Simulation summary

At the r2SCAN meta-GGA level, Y2Pt3AuAl4 (space group P-4m2) shows a bulk modulus B0 of 131 GPa. According to r2SCAN meta-GGA, SrCaAuSn (space group F-43m) has a reflectance dip wavelength of 570 nm and a reflectivity at the dip of 48 %.